Calculations on the (010) surface of Ta30N49 in Cm (slab: large) with r²SCAN yield a ΔE_N* (r2SCAN) of -2.41 eV. With r²SCAN, we obtain for the (112) surface of Fe2MnAl in I4/mmm (slab: large) a ΔE_N* (r2SCAN) of -0.83 eV, a ΔE_O* (r2SCAN) of -1.09 eV and a r2SCAN adsorption energy of N relative to that of O of 0.26 eV.